DFT results

Sn₄ZrS₆Se₄ [P3m1], P on the S site (site 4 of 6), 1 in every 18 substituted
functional: HSE06+D3(BJ)
substitutional energy: 2.42 eV

Ni₄CeMg [F4̄3m], Fe on the Ni site, 1 in every 32 substituted
functional: PBEsol
substitutional energy: 0.88 eV

Mg2SiO4 [Cmc21], Te substituting for Mg (4-fold site), 1 in 20
functional: SCAN
remark: doubtful: it includes the strain energy of another functional's geometry
substitutional energy: 9.68 eV

NaCl-type plutonium selenide, Ta on the Pu site, 1 in every 16 substituted
functional: PET-OMat-S (machine-learned potential)
substitutional energy: 3.98 eV

AlGa₆La [P4/mmm], Hg on the Ga site (next to 2 Al and 3 Ga), 1 in every 24 substituted
functional: SOGGA
remark: doubtful: it includes the strain energy of another functional's geometry
substitutional energy: 0.16 eV

Ni₅Nb [F4̄3m], vanadium on the Nb site, 1 in every 4 substituted
functional: r2SCAN+rVV10
substitutional energy: 1.16 eV

Sn₂AlMgSr [I4̄m2], Ga on the Sn site, 1 in every 10 substituted
functional: HSE06
substitutional energy: -0.02 eV

InTlK₂O₄ [P2/m], Ga on the In site, 1 in every 4 substituted
functional: r2SCAN+rVV10
substitutional energy: 0.08 eV

Rh₃W [P6₃/mmc], Fe on the Rh site, 1 in every 18 substituted
functional: r2SCAN+rVV10
substitutional energy: 0.56 eV

Ge₅Si₂ [Cm], As on the Si site (site 3 of 4), 1 in every 12 substituted
functional: HSE06
remark: doubtful: it includes the strain energy of another functional's geometry
substitutional energy: 0.67 eV

TiTa2C2 [C2/c], N substituting for C, 1 in 12
functional: PBEsol
substitutional energy: -1.52 eV

Sr3TaAl2O9 [P-3m1], Ba substituting for Sr (site 2 of 2), 1 in 9
functional: r2SCAN
substitutional energy: 0.55 eV

cubic zinc dioxide, Li on the Zn site, 1 in every 16 substituted
functional: PBEsol+D3(BJ)
remark: doubtful: it includes the strain energy of another functional's geometry
substitutional energy: -0.57 eV

Cd₂SSe [P1̄], Br on the S site (site 1 of 2), 1 in every 9 substituted
functional: SevenNet-0 (machine-learned potential)
remark: doubtful
substitutional energy: -0.42 eV

chalcopyrite magnesium silicon diphosphide, Ca on the Mg site, 1 in every 10 substituted
functional: PBEsol
substitutional energy: -0.38 eV

ScCu4Ga3O8 [P2/m], Cd substituting for Ga (site 3 of 3), 1 in 6
functional: AM05
remark: doubtful: it includes the strain energy of another functional's geometry
substitutional energy: 3.02 eV

ZnSr₂NSb [P2₁/m], In on the Zn site, 1 in every 8 substituted
functional: LDA
remark: doubtful: it includes the strain energy of another functional's geometry
substitutional energy: 1.04 eV

AlCuPt₂ [P4/mmm], Ga on the Cu site, 1 in every 8 substituted
functional: PET-OMat-S (machine-learned potential)
substitutional energy: -0.52 eV

SnIn₂SrO₆ [R3], Ca on the Sr site, 1 in every 4 substituted
functional: HSE06
remark: doubtful: it includes the strain energy of another functional's geometry
substitutional energy: -0.35 eV

ilmenite magnesium metatitanate, Ga on the Mg site, 1 in every 8 substituted
functional: r2SCAN+D3(BJ)
remark: doubtful: it includes the strain energy of another functional's geometry
substitutional energy: 3.59 eV

CuPdPtCo [P4mm], Fe on the Cu site, 1 in every 8 substituted
functional: r2SCAN+rVV10
remark: doubtful: it includes the strain energy of another functional's geometry
substitutional energy: -0.26 eV

WCo4Al [P-3m1], Fe substituting for Co (site 2 of 3), 1 in 24
functional: r2SCAN
remark: doubtful
substitutional energy: 0.01 eV

Sn₄ZnRu [I4/mcm], Mn on the Ru site, 1 in every 4 substituted
functional: HSE06
substitutional energy: 3.29 eV

Al₃La₉N₂ [P3̄m1], Ga on the Al site (site 2 of 2), 1 in every 6 substituted
functional: OFR2
remark: doubtful: it includes the strain energy of another functional's geometry
substitutional energy: -0.28 eV

Ir₄NbMg₃ [P4/mmm], Pb on the Mg site (site 3 of 3), 1 in every 12 substituted
functional: PBEsol
substitutional energy: 1.44 eV

NiCuP [F4̄3m], Au on the Ni site, 1 in every 8 substituted
functional: r2SCAN
substitutional energy: 1.53 eV

GaIn₅P₅As [Cm], Te on the P site (site 5 of 5), 1 in every 15 substituted
functional: r2SCAN+D3(BJ)-ATM
remark: doubtful
substitutional energy: 0.77 eV

Co₄NbSc [F4̄3m], Pt on the Co site, 1 in every 16 substituted
functional: r2SCAN
substitutional energy: -1.02 eV

Sc8CAs3S3 [R-3m], Si substituting for As, 1 in 6
functional: vdW-DF2
remark: doubtful: it includes the strain energy of another functional's geometry
substitutional energy: 1.33 eV

Cu3SbSe4 [I-42m], Zr substituting for Sb, 1 in 4
functional: HSE06
substitutional energy: -2.66 eV

AlGa₂InSe₄ [P3m1], Hg on the Al site (next to 1 In and 3 Se), 1 in every 6 substituted
functional: rVV10
substitutional energy: 1.25 eV

In₉Rh₂Ba [P6/mmm], Pd on the Rh site, 1 in every 4 substituted
functional: MS-B86bl
remark: doubtful: it includes the strain energy of another functional's geometry
substitutional energy: 0.29 eV